Simulation summary

When the reaction O-[C3H9Si]* + AlEt3 → O-AlEt2* + [C3H9Si]Et (AlEt3 = triethylaluminium) at a full inhibitor layer of (dimethylamino)trimethylsilane (bound by SiMe3(NMe2) + H* → SiC3H9* + C2H7N; 0.7 per nm²) on methylated amorphous SiO2 with 2.8 Si-CH3/nm² and 1.4 OH/nm² (model of SiOCH) (A = 1.45 nm², P = 10 Pa) is calculated with transition-state theory on ωB97M-V//r2SCAN+rVV10 (remark: not checked against measurements; one patch of a glass that a learned potential made; the slab may have a lower form; with estimated vibrations), the log10 of the surface reaction rate constant relative to the adsorbed state, k in s⁻¹, T = 250 °C is -5.3.
We ran optB88-vdW//rev-vdW-DF2 on titanium monosilicide(001) [Pnma, No. 62] (outer planes as cut: Si/Ti/Ti/Si at depths of 0.0/0.1/1.4/1.5 Å, axes: 6.5 × 3.6 × 5.0 Å) (remark: not checked against measurements) and found that its electron work function is 4.27 eV.
When Zn(C2H5)2 adsorbate on the bare W(110) surface (coverage 0.88 per nm², reacted: split into ZnC2H5 (on W) and C2H5 (on W), 1 Zn-C bond opened) is calculated with rev-vdW-DF2 (remark: the same calculation in r2SCAN+rVV10 missed its lab check; other products may be lower), the reactive adsorption energy from the gas (negative if exothermic) is -2.68 eV.
We ran HSE06 on r2SCAN+rVV10 geometries on strontium-doped HfO2 in the polar Pca2_1 phase, Sr on 6.25% of cation sites with compensating V_O on 3.12% of O sites (zero stress, one Hf30Sr2O62 SQS supercell, coherent switching path through the t-phase) (remark: the tetragonal structure is distorted) and found that its computed VBM–CBM gap (at the transition state) is 5.33 eV.